Computed values

compound	symmetry	functional	remark	enthalpy of formation [eV atom⁻¹]
Bi4Si3O12	I-43d	LDA	doubtful: it includes the strain energy of another functional's geometry	-2.29